DFT results

| crystal | system | theory | remark | result |
|---|---|---|---|---|
| TiCl4 on H-terminated 4H-SiC(0001), all top-layer Si dangling bonds capped by H | coverage 1.02 per nm², intact | ωB97M-V//r²SCAN+rVV10 | not checked against measurements | adsorption energy E_ads (negative = exothermic) -0.39 eV |
| AlCl3 adsorbed on TiN(111) with a full monolayer of NH at the next N lattice sites | coverage 1.08 per nm², intact | RPA@PBEsol//r²SCAN+rVV10 | not checked against measurements; an idealized termination; counts from the monomer, though the vapour can be largely dimers; a bond of the surface opens | adsorption energy E_ads (negative = exothermic) -2.10 eV |
| F2 on fluorinated monoclinic HfO2(001) with F_br at 7.6 nm⁻² | coverage 0.95 per nm², intact | rev-vdW-DF2//r²SCAN+rVV10 | not checked against measurements; one of several forms of this termination; the surface is metastable, as it has a lower form; at best metastable, as a reacted form is lower in r2SCAN+rVV10 | adsorption energy E_ads (negative = exothermic) -0.19 eV |
| NMe3 adsorbed on bare W(110) | coverage 0.88 per nm², intact | r²SCAN+rVV10 | this method missed its lab check | adsorption energy E_ads (negative = exothermic) -1.42 eV |
| cod adsorbed on Si-terminated IrSi(011) (axes b < a < c) | cod: 1,5-cyclooctadiene | RPBE//rev-vdW-DF2 | the same calculation in rev-vdW-DF2 missed its lab check | E_ads (negative if bound) -0.03 eV; E_f (vs. CH4(g), H2(g)) 9.27 eV |
| CH3NH2* on Si-terminated NiSi2(111) | - | r²SCAN+rVV10//rev-vdW-DF2 | the same calculation in rev-vdW-DF2 missed its lab check | E_ads (negative if bound) -1.26 eV; formation energy referenced to gas-phase CH4, NH3 and H2 -0.11 eV |
| Al(Me-amd)Cl2 on Al3Sc(111), mixed Al/Sc termination | Me-amd: N,N'-dimethylacetamidinate | r²SCAN+rVV10//rev-vdW-DF2 | the same calculation in rev-vdW-DF2 missed its lab check; a pose with a barely broken bond is lower; some starts fell apart, so it may be short-lived | E_ads (negative if bound) -1.46 eV; ΔE_form, energy zero set by solid Al and CH4, NH3, HCl and H2 gases -0.07 eV |
| Ru(EtCp)2 adsorbed on bare Cu(111) | coverage 0.67 per nm², intact | r²SCAN+rVV10 | this method missed its lab check | adsorption energy E_ads (negative = exothermic) -1.08 eV |
| TiCp2Cl2 adsorbed on α-cristobalite SiO2(101) with 4.9 single silanols per nm² | coverage 0.61 per nm², intact | RPBE-D3//r²SCAN+rVV10 | the same calculation in r2SCAN+rVV10 missed its lab check | adsorption energy E_ads (negative = exothermic) -0.80 eV |
| hexafluoroacetylacetone (enol) adsorbed on β-Si3N4(0001) with 6.0 F and 6.0 NH per nm² | coverage 0.67 per nm², intact | HSE06-D3//r²SCAN+rVV10 | not checked against measurements | adsorption energy E_ads (negative = exothermic) -0.51 eV |
| MoOI2 on the (110) surface of molybdenum precovered with 14.3 silicon atoms per nm² | 1.12 nm² cell | r²SCAN+rVV10//rev-vdW-DF2 | the same calculation in rev-vdW-DF2 missed its lab check on clean surfaces; the surface itself rearranges | E_ads (negative if bound) -3.91 eV |
| TiCl4 adsorbed on bare InAs(110) | coverage 0.64 per nm², intact | rev-vdW-DF2//r²SCAN+rVV10 | the same calculation in r2SCAN+rVV10 missed its lab check | adsorption energy E_ads (negative = exothermic) -0.78 eV |
| HfCl4 adsorbed on bare CoSi2(111), ending in a Si-Co-Si trilayer | coverage 0.91 per nm², intact | r²SCAN+rVV10 | not checked against measurements; at best metastable, as a reacted form is lower in r2SCAN+rVV10 | adsorption energy E_ads (negative = exothermic) -1.16 eV |
| NF3 adsorbate on the clean (110) face of rutile-structured TiO2 | coverage 0.87 per nm², intact | r²SCAN+rVV10 | not checked against measurements; depends on the slab's thickness | adsorption energy E_ads (negative = exothermic) -0.50 eV |
| SiH2Cl2 adsorbed on Ni-terminated δ-Ni2Si(100) (axes b < a < c) precovered with 2.9 CH2CHCH2 per nm² | 1.05 nm² cell | rev-vdW-DF2 | this method missed its lab check on clean surfaces; the layer rearranges into a higher form than its reference, and a lower one may exist | E_ads (negative if bound) -1.29 eV |
| trifluoroacetylacetone (enol) adsorbed on Si(100)-(2×1), with one OH and one H on each dimer, and every OH on the same side of the row | coverage 0.85 per nm², intact | ωB97M-V//r²SCAN+rVV10 | not checked against measurements; at best metastable, as a reacted form is lower in r2SCAN+rVV10 | adsorption energy E_ads (negative = exothermic) -0.72 eV |
| HfCl4 on hydroxylated α-Al2O3(0001) with 15.3 bridging OH per nm² | coverage 0.73 per nm², intact | HSE06-D3//r²SCAN+rVV10 | not checked against measurements | adsorption energy E_ads (negative = exothermic) -2.93 eV |
| Ru(C2H5)Cp(CO)2 adsorbed on Ru(0001) precovered with 3.8 NH per nm² | 1.59 nm² cell | rev-vdW-DF2 | this method missed its lab check on clean surfaces | E_ads (negative if bound) -2.34 eV; adsorption energy relative to that on the clean surface (positive = destabilized) 0.47 eV |
| AlHCl2 adsorbed on Al-terminated Al3Ta(110) | - | r²SCAN+rVV10//rev-vdW-DF2 | the same calculation in rev-vdW-DF2 missed its lab check | E_ads (negative if bound) -2.39 eV; formation energy, ΔE_form, using solid Al, HCl gas and H2 gas as references -4.07 eV |
| Al(N(CH3)2)F2/Al3Ti(110) (Al-terminated) | - | r²SCAN+rVV10//rev-vdW-DF2 | the same calculation in rev-vdW-DF2 missed its lab check | E_ads (negative if bound) -2.75 eV; ΔE_form, energy zero set by solid Al and CH4, NH3, HF and H2 gases -3.54 eV |
| InMe3 adsorbed on bare θ-TaN(0001), ending in Ta | coverage 1.12 per nm², intact | rev-vdW-DF2 | the same calculation in r2SCAN+rVV10 missed its lab check; the surface is metastable, as it has a lower form; at best metastable, as a reacted form is lower in r2SCAN+rVV10 | adsorption energy E_ads (negative = exothermic) -0.38 eV |
| SiCl2(ads) on NiSi(111) with Ni/Si termination | - | optB88-vdW//rev-vdW-DF2 | the same calculation in rev-vdW-DF2 missed its lab check | E_ads (negative if bound) -2.39 eV; formation energy referenced to gas-phase HCl, SiH4 and H2 -2.64 eV |
| HCHO(ads) on HfSi(210) (Si-term., b < c < a) | - | optB88-vdW//rev-vdW-DF2 | the same calculation in rev-vdW-DF2 missed its lab check | E_ads (negative if bound) -1.89 eV; formation energy referenced to gas-phase CH4, H2O and H2 0.37 eV |
| [CH3][N]1[SiH]2[N]([CH3])[C]12[CH3] adsorbed on Ir(111) | - | optB88-vdW//rev-vdW-DF2 | the same calculation in rev-vdW-DF2 missed its lab check; a pose with a barely broken bond is lower; some starts fell apart, so it may be short-lived | E_ads (negative if bound) -3.91 eV; formation energy w.r.t. CH4(g) + NH3(g) + SiH4(g) + H2(g) 1.40 eV |
| 1,3-dimethylimidazol-2-ylidene adsorbed on bare RuO2(110) | coverage 0.85 per nm², intact | r²SCAN+rVV10 | this method missed its lab check; the slab's magnetism is unchecked; the slab's magnetism is probably much exaggerated | adsorption energy E_ads (negative = exothermic) -3.22 eV |
| 1,3-dimethylimidazol-2-ylidene adsorbed on amorphous Si2N2O with 1.7 NH2, 3.4 OH and 3.4 NH per nm² | coverage 0.85 per nm², intact | r²SCAN+rVV10 | not checked against measurements; one small patch, and a learned potential made the glass; the surface is metastable, as it has a lower form | adsorption energy E_ads (negative = exothermic) -1.08 eV |
| Mo(N(CH3)2)4 on the Si termination of Mo3Si(110) | - | optB88-vdW//rev-vdW-DF2 | the same calculation in rev-vdW-DF2 missed its lab check; an adsorbed state has a lower form, perhaps behind a barrier | E_ads (negative if bound) -1.39 eV; formation energy relative to Mo(s), CH4(g), NH3(g) and H2(g) 7.44 eV |
| HfF4 adsorbed on Si0.5Ge0.5(100)-(2×1), with one H on each dimer atom | coverage 0.82 per nm², intact | rev-vdW-DF2//r²SCAN+rVV10 | not checked against measurements; one random arrangement of the alloy | adsorption energy E_ads (negative = exothermic) -0.45 eV |
| adsorbed TaCl5 on an unsupported MoS2 monolayer | coverage 0.72 per nm², intact | HSE06-D3//r²SCAN+rVV10 | not checked against measurements | adsorption energy E_ads (negative = exothermic) -0.84 eV |
| SiF2* on Si-terminated Mo5Si3(110) | - | rev-vdW-DF2 | this method missed its lab check | E_ads (negative if bound) -2.22 eV; formation energy referenced to gas-phase HF, SiH4 and H2 -3.32 eV |
| adsorbed acetic acid on the bare (111) surface of platinum | coverage 0.94 per nm², intact | r²SCAN+rVV10 | this method missed its lab check | adsorption energy E_ads (negative = exothermic) -0.87 eV |
| WF6 on the bare NiAl(110) surface | coverage 1.08 per nm², intact | rev-vdW-DF2 | the same calculation in r2SCAN+rVV10 missed its lab check; partly dissociated, with a bond stretched by over 18%; at best metastable, as a reacted form is lower in r2SCAN+rVV10 | adsorption energy E_ads (negative = exothermic) -1.39 eV |